Calculated properties

Formula & Space group & Method & Result & experiment \\
\hline
LiScSi & F-43m & HSE06 & theoretical E$_{g}$ (direct) 1.28 eV & - \\
ZrB3 & P-6m2 & r2SCAN & density 5.36 g/cc; formation energy ΔE$_{cp}$ relative to the most competing phases 72 meV/atom; cohesive energy per atom 6.79 eV atom⁻¹; N(E$_{F}$) 0.09 per eV per atom & - \\
Sr$_{4}$Tc$_{5}$O$_{15}$ & P4/m & r2SCAN & elastic shear modulus 92 GPa; Young's modulus (Y) 238 GPa & - \\
Sr₂HfRuO₆ & No. 87 & derived from r²SCAN and from the RPA on formation and cohesion (on r²SCAN's orbitals) & formation energy difference (RPA − DFT) 0.05 eV atom⁻¹ & - \\
WNi3 & I4/mmm & r2SCAN & theoretical E$_{g}$ 0.00 eV & - \\
V2O5 & Pnma & r²SCAN+U+rVV10 & formation enthalpy -2.24 eV atom⁻¹ & V2O5 (Pmmn): formation enthalpy -370.6 kcal/mol (298.15 K) \\
MoO$_{2}$Cl & Cm & HSE06 & theoretical E$_{g}$ 0.00 eV & - \\
LiCdBi & F$\bar{4}$3m & r²SCAN+rVV10 & cell volume per atom 26.4 Å3/atom & - \\
PbHfF$_{6}$ & Cmme & HSE06 & theoretical E$_{g}$ 6.64 eV & - \\
Cs$_{5}$AuSn$_{4}$ & I$\bar{4}$ & HSE06 & theoretical E$_{g}$ (direct) 1.13 eV; theoretical band gap including spin-orbit coupling 1.04 eV & - \\
MgInSi & Cmcm & r2SCAN & cell volume per atom 22.1 Å3/atom & - \\
Ru$_{2}$VO$_{7}$ & P2$_{1}$/c & r²SCAN+rVV10 & formation enthalpy -1.61 eV atom⁻¹ & - \\